Relaxed structures from a DFT study of a free-standing 1.15 nm diameter [100] nanowire of OsSi (Pm-3m); 24 atoms per repeat

They can include metastable forms, forms that only their symmetry keeps from distorting, and reference structures, such as a clean host or a free molecule. Many lattices were held, and may come from another functional.

A wire (12 Os and 12 Si atoms), relaxed in PBEsol:
24
Lattice="2.9396 0 0 0 22.8 0 0 -11.4 19.7454" pbc="T F F"
Si 1.456 5.974 4.319
Os 2.883 4.472 5.606
Os 0.024 7.451 5.636
Si 1.425 2.878 6.804
Si 1.491 9.009 6.889
Si 1.455 5.936 6.965
Os 2.887 1.656 8.379
Os 0.08 4.482 8.436
Os 2.858 7.342 8.445
Os 0.023 10.138 8.428
Si 1.464 0.36 9.869
Si 1.464 3.001 9.871
Si 1.465 5.918 9.873
Si 1.465 8.874 9.875
Os 2.849 4.481 11.308
Os 0.072 7.34 11.302
Os 2.909 10.137 11.324
Os 0.041 1.655 11.361
Si 1.475 5.933 12.78
Si 1.504 2.875 12.937
Si 1.44 9.006 12.862
Os 0.047 4.467 14.138
Os 2.907 7.447 14.111
Si 1.474 5.968 15.427

A wire (12 Os and 12 Si atoms), relaxed in PBEsol:
24
Lattice="2.9396 0 0 0 22.8 0 0 -11.4 19.7454" pbc="T F F"
Si 1.47 5.963 4.313
Os 0 4.462 5.614
Os 0 7.443 5.643
Si 1.47 2.855 6.782
Si 1.47 9.026 6.851
Si 1.47 5.934 6.965
Os 0 1.674 8.378
Os 0 4.497 8.441
Os 0 10.119 8.412
Os 0 7.342 8.453
Si 1.47 0.369 9.873
Si 1.47 3.012 9.873
Si 1.47 5.919 9.873
Si 1.47 8.872 9.873
Os 0 4.497 11.305
Os 0 7.342 11.293
Os 0 10.119 11.333
Os 0 1.674 11.367
Si 1.47 5.934 12.78
Si 1.47 9.026 12.895
Si 1.47 2.855 12.963
Os 0 4.462 14.132
Os 0 7.443 14.102
Si 1.47 5.963 15.433

A wire (12 Os and 12 Si atoms, spin-polarized), relaxed in r2SCAN:
24
Lattice="2.9396 0 0 0 22.8 0 0 -11.4 19.7454" pbc="T F F"
Si 1.457 5.98 4.307
Os 2.881 4.478 5.599
Os 0.028 7.451 5.636
Si 1.424 2.901 6.829
Si 1.498 8.987 6.92
Si 1.454 5.934 6.959
Os 2.885 1.645 8.384
Os 0.092 4.48 8.438
Os 2.844 7.341 8.448
Os 0.032 10.157 8.431
Si 1.465 0.343 9.869
Si 1.465 2.991 9.871
Si 1.465 5.915 9.873
Si 1.465 8.877 9.875
Os 2.837 4.478 11.306
Os 0.086 7.34 11.3
Os 2.898 10.155 11.32
Os 0.044 1.644 11.356
Si 1.476 5.931 12.787
Si 1.432 8.984 12.83
Si 1.505 2.897 12.913
Os 0.049 4.473 14.145
Os 2.902 7.446 14.112
Si 1.472 5.973 15.438
